an extra La atom in amorphous LaAlO3, charge +3, Fermi level at mid-gap, mean over cells' lowest sites by HSE06 on r²SCAN geometries (remark: not checked against measurements; a learned potential made the glass) => solution energy (against a free La atom) -8.22 eV
Cl-doped Σ3 (112)[1-10] symmetric tilt grain boundary of fcc Ir, dopant on Ir site, 1.38 dopant atoms/nm² by PBEsol + SOC + Landauer transport (remark: the same calculation in r2SCAN missed its lab check on pure metals' clean boundaries; may not be converged) => specific resistance added to the clean boundary's 0.054 fΩ m², specific resistance 0.656 fΩ m², mean electron reflection probability 55.5 %, Landauer conductance per area 0.8463 ×10¹⁵ S/m²
free-standing rutile (P42/mnm) TiO2(101) slab with 6 cation layers, 2×1 surface unit cell, area 50 Å², NH3 adsorbed on both sides, 1 on each by r²SCAN+rVV10 (remark: not checked against measurements) => change from the bulk in the spacing between cation layers 1 and 2 (counted from the surface, mean of both faces) -4.8 %, change from the bulk in the spacing between cation layers 2 and 3 (counted from the surface, mean of both faces) 3.2 %, change from the bulk in the spacing between cation layers 3 and 4 (counted from the surface, mean of both faces) -2.2 %
monoclinic InGaZnO4 in No. 10, (Zn_Ga + N_O) complex, Ga and Zn ordered in rows, charge +3, spin 1/2, on the O site with 1 Ga and 3 In at a mean 2.15 Å, about C1 symmetry, nucleus: Ga with 5 O at 1.85 to 2.23 Å, 3.52 Å from the atom with the most spin by HSE06 => quadrupole coupling eQVzz/h of ⁶⁹Ga 20.7 MHz, field-gradient asymmetry η 0.68, net spin on the atom (in its Voronoi cell) 0.000 electrons
Si–N bond rupture upon HF attack on the silicon nitride model compound SiF3-NHSiH3 in aqueous media, 3 added explicit waters, c(etchant) = 1 mol/L, along the associative path by r²SCAN-D4/SMD//B3LYP-D4 (remark: this method missed its lab check) => Gibbs energy of the reactant complex relative to the separated reactants (25 °C) 26.2 kJ/mol, Gibbs energy of the first transition state relative to the separated reactants (Si-F forms and 2 H transfers, 25 °C) 27.2 kJ/mol, Gibbs energy of the first intermediate relative to the separated reactants (adduct, 25 °C) -8.3 kJ/mol, Gibbs energy of the second transition state relative to the separated reactants (2 H transfers, 25 °C) -9.1 kJ/mol, Gibbs energy of the second intermediate relative to the separated reactants (adduct, 25 °C) -23.7 kJ/mol, Gibbs energy of the third transition state relative to the separated reactants (Si-O forms, 25 °C) -12.6 kJ/mol
the gas-phase reaction SiH2I2 + NH3 → SiH2I(NH2) + HI by r²SCAN-D4//PBE0-D3(BJ) (remark: not checked against measurements; the saddle lies below the separated products; the barrier from the reactants' complex may be much higher) => activation enthalpy at 298 K (one step, from separated reactants) 0.7 kJ/mol
gaseous Ge2H4, name: digermene by B2GP-PLYP-D3(BJ)//ωB97X-D3(BJ) (remark: not checked against measurements; spin-contaminated) => anion vertical detachment energy 1.94 eV
near-interface N_O with added F in a-SiO2/a-InGaZnO4 (model 2), in the amorphous InGaZnO4, 3.5 Å away from interface 1 by HSE06 (remark: one site in one model; this method missed its lab check) => isotropic N-14 hyperfine coupling of the atom with the most spin (charge state +3) 17.8 MHz
C–Ba pair (neutral atoms, isolated), lowest state found, E(AB) − E(A) − E(B) by scalar-relativistic PBE0 (remark: not checked against measurements) => interaction energy (0.15 Å apart) 10860.0 eV, interaction energy (0.2 Å apart) 6249.7 eV, interaction energy (0.25 Å apart) 3861.2 eV, interaction energy (0.3 Å apart) 2543.7 eV, interaction energy (0.35 Å apart) 1771.1 eV, interaction energy (0.4 Å apart) 1279.2 eV
pristine Ru(0001) compared to a-SiO2 with a surface OH density of 4.1 per nm², initial uptake of tricarbonyl(trimethylenemethane)ruthenium after the inhibitor C6H6 (100 Pa; a full layer wherever it stays), partial pressure of the precursor: 10 Pa by transition-state theory on r²SCAN+rVV10 (no better than guessing on published processes) (remark: this method missed its lab check on sticking probabilities; first steps on ideal surfaces, not a film's selectivity; one patch of a glass that a learned potential made; the reference surface relaxed to a lower form; the slab has a lower form; this approach missed its lab check on selectivity; uptake on Ru(0001) is rough) => log10 of the uptake rate on Ru(0001) over that on SiO2 (150 °C) -8.0
Al2O3 with an amorphous structure, reaction Al-O + CH3OH → Al-OCH3 + H-O of one molecule with one Al-O bond, single reaction site picked for a low TS: breaking bond 2.08 Å, first shell of attacked Al 5 O, first shell of leaving O 3 Al, angles to the bond at leaving atom 88° and 125° by r²SCAN+rVV10 (remark: this method missed its lab check on reaction energies; a learned potential made the glass; other bonds change too; the search is unsure in glasses with a metal; the attacked bond doesn't fully break) => free energy of reaction (each gas at 1 bar, 25 °C) 1.29 eV, free energy of reaction (each gas at 1 bar, 400 °C) 2.06 eV, free energy of reaction (each gas at 1 bar, 900 °C) 3.04 eV
zinc-blende Si0.5Ge0.5 in No. 216, point defect Se_Si, atomically ordered alloy, net magnetization 1 μB/cell (q = +1), 0 μB/cell (q = 0) by HISS (remark: from an extrapolated curve; such barriers missed their lab check, and real ones can be far lower) => classical capture barrier from the configuration-coordinate curves (electron capture at charge +1) 0.98 eV
hydrogen-passivated Si(100)-2×1 surface with a single H on every dimer atom, surface Si atom (bonded to H and 2 Si, and to O of the adsorbate; 0.1 Å above the adsorbate-free surface's top heavy atom; one of 2 alike) beside reacted H2O2 (split into O (on Si) and H2O (with no bond to the surface)), coverage = 0.85/nm2 by r²SCAN+rVV10 (remark: other products may be lower) => bond length Si-H 1.49 Å, bond length Si-Si 2.35 Å, bond length Si-O (to the adsorbate) 1.67 Å
SiO2/4H-SiC stack with (0001) and (000-1) interfaces (model 4), C atom (bonded to 1 N at 1.52 Å and 3 Si at 1.96 to 1.99 Å; bonded to the added N; 1.3 Å into the 4H-SiC from the interface at the Si face (0001) of 4H-SiC) at a C dangling bond (backed by three C, a C on a Si site of the top layer) with N in place of the C (charge +1; spin moment 1 μB; 1.1 Å into the 4H-SiC from the interface at the Si face (0001) of 4H-SiC) in a stack by HSE06 ΔSCF (remark: atoms' shifts narrowly missed their lab check; one small model of the interface; the mean of any spin-split line) => core-level C 1s binding-energy shift (relative to the same atom without the defect) 1.61 eV
CsCl-type NiAl, point defect Mo_Ni by r2SCAN (remark: not checked against measurements) => isotropic principal value of the elastic dipole (positive if it expands the crystal) 8.9 eV
gaseous HfF3(NMe2), name: (dimethylamido)trifluorohafnium by binary-encounter-Bethe (BEB) theory on Hartree-Fock orbitals with an ωB97M-V threshold (remark: not checked against measurements; Hartree-Fock's electronic state may differ from DFT's) => peak total electron-impact ionization cross section 13.1 Å², electron energy at the peak of the ionization cross section 96 eV
gas-phase dissociative ionization e⁻ + AlCl(OSiMe3) → AlCl + OSiMe3⁺ (rearranged) + 2 e⁻ by CCSD(T)//ωB97X-D3(BJ) (remark: not checked against measurements) => thermochemical threshold energy at 0 K 9.75 eV
amorphous MoO3 with an OH density of 4.1 nm⁻², as a model of native Mo oxide, reaction O-H* + Ru(dmpd)2 → O-Ru(dmpd)* + Hdmpd (Ru(dmpd)2 = bis(2,4-dimethylpentadienyl)ruthenium), surface cell area 1.46 nm² by r²SCAN+rVV10 (remark: this method missed its lab check on barriers; from a constrained structure, not a true saddle; one patch of a glass that a learned potential made) => transition-state energy (relative to the separated reactants) -0.05 eV
IrAl in Pm-3m, free-standing 0.78 nm thick (111) film, 9 atomic layers, both faces Al-terminated by PBEsol + non-self-consistent spin-orbit coupling on rescaled r²SCAN geometries => density of states at the Fermi level 0.385 states/(eV atom)
F–Si pair (neutral atoms, isolated), lowest electronic state identified by scalar-relativistic r²SCAN => highest occupied orbital energy (0.35 Å apart) -5.54 eV, highest occupied orbital energy (0.4 Å apart) -5.12 eV, highest occupied orbital energy (0.45 Å apart) -4.76 eV, highest occupied orbital energy (0.5 Å apart) -4.46 eV, highest occupied orbital energy (0.6 Å apart) -3.95 eV, highest occupied orbital energy (0.7 Å apart) -4.30 eV
first transition state in the aqueous cleavage of the Si-Si bond of Si(OH)3-SiH3 (a cluster model of silicon) by HF2⁻, no further explicit waters, etchant at 1 mol/L, associative path; at this point: Si-F forms by B3LYP-D4/C-PCM => Si-Si distance (bond to the leaving group) 2.334 Å, magnitude of the imaginary frequency 94 cm-1, Si-F distance (forming bond) 2.117 Å, angle between the forming bond and the bond to the leaving group 78 degrees
amorphous ternary oxide containing gallium and zinc in a mole ratio of 1 to 5, Ga atom (bonded to 4 O; 3.27 Å from the defect) at interstitial H (charge -1; as H on metal; nearest metals Zn at 1.6 Å, Zn at 1.8 Å, Zn at 2.6 Å, Ga at 2.9 Å and Zn at 3.2 Å) by LAK on r²SCAN geometries (remark: such values missed their lab check; a learned potential made the glass; usually not the lowest form at this charge) => quadrupole coupling C_Q of ⁷¹Ga -20.5 MHz
Al(CH3)Cl2 adsorbed on W(110) by rev-vdW-DF2 (remark: some starts fell apart, so it may be short-lived) => zero-point energy change on adsorption 0.01 eV, net Bader charge on the adsorbate -0.24 e, work function change on adsorption (one adsorbate per 1.14 nm²) -0.14 eV, highest harmonic wavenumber of the adsorbate 3024 cm-1
gas-phase silylation reaction HfI4 + Si2H6 → Hf(SiH3)I3 + SiH3I by PBE0-D3(BJ)//ωB97X-D3(BJ) (remark: not checked against measurements) => activation enthalpy at 298 K (from separated reactants, singlet path) 115.9 kJ/mol